Computed values

According to r²SCAN+rVV10, a-(HfO₂)₀.₉₃₆(Al₂O₃)₀.₀₆₄ (remark: a learned potential made the glass) has a density of 9.084 g/cm³, a Young's modulus of 157 GPa, a mean coordination of the cations of 6.32, a mean bond length of 2.089 Å and a formation energy of -3.68 eV/atom.
According to r²SCAN+rVV10, a-HfO2-PbO-TiO2 (molar ratio 72:20:8) (remark: a learned potential made the glass) has a density of 8.649 g/cm³, a Young's modulus of 105 GPa, a mean coordination of the cations of 5.98, a mean bond length of 2.153 Å and a formation energy of -3.33 eV/atom.